Calculations on a free-standing (110) film of 8 cation layers cut from polar orthorhombic (Pca21) HfO2 (polar axis c, with 3 NH3 taken up on each face per 36 Å² cell) with r2SCAN+rVV10 (remark: not checked against measurements; some molecules are loosely bound and turn easily; sensitive to the arrangement of H) yield a size of the vacuum-level shift from one face to the other of 0.01 eV and a ΔIP vs. bare film (bulk VBM reference, mean of both surfaces) of -0.81 eV.